At the PBE0-D3(BJ)/SMD//B3LYP-D4 level, the aqueous Ge(GeH3)F2-H + HF2⁻ reaction (Ge–H scission in a cluster model of Ge) (3 further explicit waters, etchant at 1 mol/L, associative path) (remark: this method missed its lab check; the change with temperature is unreliable; ωB97M-V's barriers for Ge and SiGe are far above those from measured etch rates) shows a log10 of the pseudo-first-order Eyring rate constant per bond in s⁻¹ at 80 °C and 1 mol/L etchant of -4.4.

According to LC-ωPBE-D3(BJ)/SMD//B3LYP-D4, Hf–O bond cleavage in Hf(OH)3-OHf(OH)3 (a cluster model of HfO2) by HF2⁻ in aqueous solution (no further explicit waters, etchant at 1 mol/L, a path on which the metal first binds the new group) (remark: this method missed its lab check; the change with temperature is unreliable; the metal has fewer neighbors than in many solids, so may react far more easily than its film; the metal may hold too few waters; with so few waters the separated reactants lie too high, so the etchant seems too reactive; ωB97M-V's barriers on metals are below measured ones; forms with a further bridge, which can be much lower, were left out) has a log10 of the pseudo-first-order Eyring rate constant per bond in s⁻¹ at 80 °C and 1 mol/L etchant of 3.8.

According to LC-ωPBE-D3(BJ)/SMD//B3LYP-D4, the aqueous cleavage of the B-O bond of B(OH)2-OPO(OH)2 (a cluster model of borophosphosilicate glass) by HF (3 further explicit waters, etchant at 1 mol/L, associative path) (remark: this method missed its lab check; the change with temperature is unreliable) has a log10 of the pseudo-first-order Eyring rate constant per bond in s⁻¹ at 80 °C and 1 mol/L etchant of 7.4.

At the r²SCAN-D4/SMD//B3LYP-D4 level, acidic Si–O hydrolysis (cluster: Si(OH)2F-OSiH3, model for: SiO2, etchant: aq. H3O⁺) (3 further explicit waters, etchant at 1 mol/L, associative path) (remark: this method missed its lab check; the change with temperature is unreliable; probably too high, as the hydronium must stay beside the bond) shows a log10 of the pseudo-first-order Eyring rate constant per bond in s⁻¹ at 80 °C and 1 mol/L etchant of -0.3 and a log10 of the pseudo-first-order Eyring rate constant per bond in s⁻¹ at 160 °C and 1 mol/L etchant of 0.1.

At the ωB97M-V/C-PCM//B3LYP-D4 level, aqueous-phase rupture of the Si–O linkage by the HF/H3O⁺ pair in hafnium silicate modeled as the cluster Si(OH)3-OHf(OH)3 (3 further explicit waters, etchant at 1 mol/L, its parts already together, associative path) (remark: this method missed its lab check; the change with temperature is unreliable; the metal has fewer neighbors than in many solids, so may react far more easily than its film; the metal may hold too few waters; forms with a further bridge, which can be much lower, were left out) shows a log10(k_Eyring/s⁻¹) per bond at 80 °C with 1 mol/L pre-associated etchant of 4.7.

At the r²SCAN-D4/SMD//B3LYP-D4 level, acidic Sn–O hydrolysis (cluster: Sn(OH)3-OSn(OH)3, model for: SnO2, etchant: aq. H3O⁺) (no further explicit waters, etchant at 1 mol/L, hydrolysis) (remark: this method missed its lab check; the change with temperature is unreliable; the metal has fewer neighbors than in many solids, so may react far more easily than its film; the metal may hold too few waters; with so few waters the separated reactants lie too high, so the etchant seems too reactive; ωB97M-V's barriers on metals are below measured ones; forms with a further bridge, which can be much lower, were left out) shows a log10 of the pseudo-first-order Eyring rate constant per bond in s⁻¹ at 80 °C and 1 mol/L etchant of 5.7 and a log10 of the pseudo-first-order Eyring rate constant per bond in s⁻¹ at 160 °C and 1 mol/L etchant of 6.9.

According to LC-ωPBE-D3(BJ)/SMD//B3LYP-D4, the aqueous cleavage of the Si-O bond of Si(OH)2(O⁻)-OSiH3 (a cluster model of SiO2 in an alkali) by H3PO4 (3 further explicit waters, etchant at 1 mol/L, associative path) (remark: this method missed its lab check; the change with temperature is unreliable) has a log10 of the pseudo-first-order Eyring rate constant per bond in s⁻¹ at 80 °C and 1 mol/L etchant of 3.2 and a log10 of the pseudo-first-order Eyring rate constant per bond in s⁻¹ at 160 °C and 1 mol/L etchant of 4.8.

At the DLPNO-CCSD(T)/CBS//B3LYP-D4 plus ωB97M-V/SMD solvation level, the aqueous cleavage of the Si-C bond of Si(OSiH3)(OH)2-CH3 (a cluster model of a low-k organosilicate) by water (3 further explicit waters, in pure water, associative path) (remark: this method missed its lab check; the change with temperature is unreliable; a lower path may exist) shows a log10 of the reaction rate per bond in 1/s from the Eyring equation for pure water at 80 °C of -19.9 and a log10 of the reaction rate per bond in 1/s from the Eyring equation for pure water at 160 °C of -15.6.

According to LC-ωPBE-D3(BJ)/SMD//B3LYP-D4, the aqueous oxidation of the Si-Si bond of Si(OH)-Si at a corner of a ten-atom cage cut from silicon and capped with H, as on a (111) face (a cluster model of silicon) by H2O2 (3 further explicit waters, etchant at 1 mol/L, multistep oxidation) (remark: this method missed its lab check; the change with temperature is unreliable) has a log10 of the pseudo-first-order Eyring rate constant per bond in s⁻¹ at 80 °C and 1 mol/L etchant of -5.3.

According to ωB97M-V/C-PCM//B3LYP-D4, the aqueous cleavage of the Si-O bond of SiF3-OSiF3 (a cluster model of SiO2) by HF with H3O⁺ (3 further explicit waters, etchant at 1 mol/L, its parts already together, associative path) (remark: this method missed its lab check; the change with temperature is unreliable; rough, as its top isn't a saddle) has a log10(k_Eyring/s⁻¹) per bond at 80 °C with 1 mol/L pre-associated etchant of 0.9.

At the PBE0-D3(BJ)/SMD//B3LYP-D4 level, HF-assisted hydrolysis of the Si–N bond in the silicon nitride cluster model Si(NH2)3-N(SiH3)2 in aqueous solution (3 further explicit waters, etchant at 1 mol/L, associative path) (remark: this method missed its lab check; the change with temperature is unreliable; probably overstates the barrier, as another protonated group would leave first; ωB97M-V's Si-N barriers are far below those from measured etch rates) shows a log10 of the pseudo-first-order Eyring rate constant per bond in s⁻¹ at 80 °C and 1 mol/L etchant of -0.1.

At the LC-ωPBE-D3(BJ)/SMD//B3LYP-D4 level, the aqueous oxidation of the Si-Si bond of Si(SiH3)2(OH)-SiH3 (a cluster model of silicon) by peracetic acid with HF (3 further explicit waters, etchant at 1 mol/L, its parts already together, multistep oxidation) (remark: this method missed its lab check; the change with temperature is unreliable) shows a log10(k_Eyring/s⁻¹) per bond at 80 °C with 1 mol/L pre-associated etchant of -3.9.